Task: estimate the transition-state theory on rev-vdW-DF2//r2SCAN+rVV10 result for the reaction Mo(cht)(CO)2* + H2 → Mo(cht)(CO)2(H2) (which leaves the surface) on amorphous Ta<sub>2</sub>O<sub>5</sub> with an OH density of 4.7 nm⁻², functionalized through Mo(cht)(CO)<sub>3</sub> → Mo(cht)(CO)<sub>2</sub>* + CO, cht = cycloheptatriene (1.27 nm² periodic slab, gas held at 10 Pa) (remark: not checked against measurements; one patch of a glass that a learned potential made; the slab has a lower form).
Answer: base-10 logarithm of the per-site net rate in s⁻¹ at 150 °C, assuming no competing reactions -6.0, base-10 logarithm of the per-site net rate in s⁻¹ at 250 °C, assuming no competing reactions -3.6, base-10 logarithm of the per-site net rate in s⁻¹ at 350 °C, assuming no competing reactions -2.3 and base-10 logarithm of the per-site net rate in s⁻¹ at 450 °C, assuming no competing reactions -1.5

Q: What does transition-state theory on rev-vdW-DF2//r2SCAN+rVV10 give for the reaction Si-H* + MoOCl4 → Si-Cl* + MoHOCl3 on Si(100)-(2×1), with one H on each dimer atom (1.18 nm² cell, gas at 10 Pa) (remark: this method missed its lab check on sticking probabilities)?
A: The log10 of the backward rate constant (s⁻¹) at 250 °C is 6.4 and the log10 of the reaction probability at 250 °C is -5.9.

Task: estimate the transition-state theory on r2SCAN+rVV10 result for MoF6 adsorbed on amorphous InGaZnO<sub>4</sub> surface with an OH density of 6.9 nm⁻² (1.16 nm² periodic slab, gas held at 10 Pa) (remark: not checked against measurements; a lower, reacted state exists; includes a rearrangement of the surface; one patch of a glass that a learned potential made; the slab has a lower form).
Answer: log10(θ) at adsorption-desorption equilibrium for the intact molecule, 250 °C, reactions ignored 0.0

Task: estimate the optB88-vdW//r2SCAN+rVV10 result for tricarbonyl(trimethylenemethane)ruthenium adsorbed on a full inhibitor layer of (dimethylamino)trimethylsilane (bound by SiMe3(NMe2) → SiC3H9* + C2H6N*; 1.1 per nm²) on Ru(0001), with a quarter layer of O in hcp hollows (2×2) (1.76 nm² cell) (remark: not checked against measurements; the inhibitors move aside, over an unknown barrier).
Answer: energy change on adsorption of the intact molecule (negative if bound) -1.37 eV

Q: What does r2SCAN+rVV10 give for the reaction [C8H17O3P]H* + Hf(NMe2)4 → [C8H17O3P]Hf(NMe2)3* + HNMe2 (Hf(NMe2)4 = tetrakis(dimethylamido)hafnium) at a full inhibitor layer of octylphosphonic acid (bound by OctPO3H2 + OH* → PC8H18O3* + H2O; 4.1 per nm²) on amorphous SiO<sub>2</sub> surface with an OH density of 4.1 nm⁻² (1.45 nm² periodic slab model) (remark: not checked against measurements; one patch of a glass that a learned potential made; the slab has a lower form)?
A: The apparent activation energy relative to the separated reactants is 1.02 eV and the reaction barrier from the adsorbed state is 1.82 eV.

Task: estimate the r2SCAN+rVV10 result for the reaction C4H7O* + H2O → butanal + OH* at a full inhibitor layer of butanal (bound by butanal → C4H7O* + ½ H2; 5.6 per nm²) on bare TiN(100) (1.78 nm² cell).
Answer: d<sub>TS</sub>(H–C) of the bond formed in the reaction 1.26 Å, O–H separation at the saddle point for the bond that breaks 1.38 Å, C–Ti separation at the saddle point for the bond that breaks 4.10 Å, O–Ti separation at the saddle point for the bond that breaks 2.08 Å, lower limit of the transition-state imaginary frequency 568 1/cm and ΔE<sub>ZPE</sub> of the transition state with respect to the isolated reactants -0.04 eV

Q: What does transition-state theory on optB88-vdW//r2SCAN+rVV10 give for the reaction [C5H14NSi]* + Hf(NMe2)4 → NMe2* + [C5H14NSi]Hf(NMe2)3* (Hf(NMe2)4 = tetrakis(dimethylamido)hafnium) at a full inhibitor layer of (dimethylamino)trimethylsilane (bound by SiMe3(NMe2) → SiC5H14N* + ½ H2; 1.9 per nm²) on bare cubic TaN(100), distorted (1.54 nm² cell, gas at 10 Pa) (remark: not checked against measurements; an upper limit; from a constrained structure, not a true saddle; its electronic state is in doubt; the ideal slab's distortion is peculiar to this cell; the true top may be higher; with estimated vibrations)?
A: The log10 k<sub>fwd</sub> (k<sub>fwd</sub> in s⁻¹, adsorbed reactant) at 250 °C is -20.0.

Task: estimate the transition-state theory on optB88-vdW//r2SCAN+rVV10 result for (1-ethyl-1,4-cyclohexadiene)(ethylbenzene)ruthenium adsorbed on a full inhibitor layer of acetylacetone (enol) (bound by Hacac → C5H7O2* + ½ H2; 2.7 per nm²) on bare (111) face of copper (1.48 nm² periodic slab model) (remark: not checked against measurements; with estimated vibrations).
Answer: log10 of the rate coefficient for molecular desorption in s⁻¹ at 150 °C 9.0, log10 of the rate coefficient for molecular desorption in s⁻¹ at 250 °C 10.9 and log10 of the rate coefficient for molecular desorption in s⁻¹ at 350 °C 12.2

Task: estimate the HSE06-D3(BJ)//r2SCAN+rVV10 result for (2,4-dimethylpentadienyl)(ethylcyclopentadienyl)ruthenium adsorbed on hydroxylated monoclinic ZrO2(-111), with 4.5 bridging OH per nm² (1.33 nm² cell) (remark: not checked against measurements).
Answer: energy change on adsorption of the intact molecule (negative if bound) -1.25 eV

Q: What does rev-vdW-DF2//r2SCAN+rVV10 give for tetraisopropoxohafnium adsorbed on a full inhibitor layer of aniline (bound by aniline → C6H6N* + ½ H2; 2.7 per nm²), less one molecule per cell, on bare W(110) (1.48 nm² cell) (remark: not checked against measurements)?
A: The energy change on adsorption of the intact molecule (negative if bound) is -0.98 eV.

Task: estimate the r2SCAN+rVV10 result for the reaction N-H* + Ru(tmm)(CO)3 → N-Ru(CO)3(tmm·H)* (Ru(tmm)(CO)3 = tricarbonyl(trimethylenemethane)ruthenium) at a full inhibitor layer of pinacolborane (bound by HBpin + H* → BC6H12O2* + H2; 1.7 per nm²) on amorphous Si<sub>3</sub>N<sub>4</sub> surface with 4.3 NH<sub>2</sub> nm⁻² and 4.3 NH nm⁻² (1.16 nm² periodic slab model) (remark: not checked against measurements; its edge-sharing tetrahedra may be unusually reactive; one patch of a glass that a learned potential made; the slab has a lower form).
Answer: apparent activation energy relative to the separated reactants 0.73 eV, reaction barrier from the adsorbed state 1.29 eV, inhibitor-induced shift in transition-state energy (inhibited minus uninhibited surface, each at its best site) 0.36 eV and final-state energy with products adsorbed, relative to reactants at infinite separation 0.26 eV

Task: estimate the transition-state theory on rev-vdW-DF2//r2SCAN+rVV10 result for bis(ethylcyclopentadienyl)ruthenium adsorbed on a full inhibitor layer of (dimethylamino)trimethylsilane (bound by SiMe3(NMe2) + H* → SiC3H9* + C2H7N; 3.3 per nm²), less one molecule per cell, on Si<sub>0.5</sub>Ge<sub>0.5</sub>(100) surface in which each Si–Ge dimer has OH on Si and H on Ge, with the OH alternating between the two sides of the row (1.22 nm² periodic slab model) (remark: not checked against measurements; one random arrangement of the alloy; with estimated vibrations).
Answer: activation energy of non-dissociative desorption at 250 °C (Arrhenius) 0.73 eV, log10 of the rate coefficient for molecular desorption in s⁻¹ at 150 °C 9.5, log10 of the rate coefficient for molecular desorption in s⁻¹ at 250 °C 11.2 and log10 of the rate coefficient for molecular desorption in s⁻¹ at 350 °C 12.3